Calculations on monoclinic LaBiO4 (P2_1/c, #14) with DFT-r2SCAN yield a modulus of rigidity (G) of 55 GPa and a Young's modulus (Y) of 143 GPa.
With DFT-HSE06, we obtain for monoclinic Eu2Mo3O12 (C2/c, #15) a calculated Eg (direct) of 3.13 eV and a calculated energy gap including spin-orbit interaction of 3.14 eV.
Calculations on orthorhombic HgAl4 (Pmmn, #59) with DFT-r2SCAN yield a cell volume per atom of 18 Å³/atom.
Calculations on Ir19Al17Si25 (Imm2) with DFT-r2SCAN yield a bulk modulus B of 184 GPa.
Calculations on Hg3(BF4)2F4 (R-3) with HSE06+D3 yield a cell volume per atom of 14 Å³/atom.
With DFT-HSE06, we obtain for AgGeBr3·H2O (Cc) a calculated Eg (direct) of 4.49 eV and a mass density of 2.97 g cm⁻³.
Calculations on orthorhombic NiPd2Si3 (Pnma, #62) with DFT-r2SCAN yield a mass density of 7.12 g cm⁻³, an energy relative to the most stable decomposition products of 36 meV atom⁻¹ and an electronic DOS g(EF) of 0.26 per eV per atom.
With DFT-r2SCAN, we obtain for RaAcS2 (I41/amd) a heat of formation of -2.2 eV/atom.
Calculations on AcCuSe2 (P21/c) with DFT-r2SCAN yield a mass density of 7.40 g cm⁻³, an energy relative to the most stable decomposition products of 14 meV atom⁻¹ and a cohesive energy per atom of 4.66 eV/atom.
With DFT-r2SCAN, we obtain for the (310) face of cubic Fe3Co4Si (Im-3m, #229) a surface energy per unit area of 2.9 J m⁻².
With r²SCAN+U, we obtain for NaGdZn6Ni12O32 (P1) (remark: the magnetic order is undecided) a largest atom-resolved magnetic moment of 6.80 μ_B, a saturation magnetization of 0.16 T and a ferromagnetic stabilization energy relative to the lowest competing magnetic order of 0.0 meV per magnetic atom.
Calculations on monoclinic ZnSBr2 (P2, #3) with DFT-r2SCAN yield a magnetic moment per atom of 0.0 μB per atom.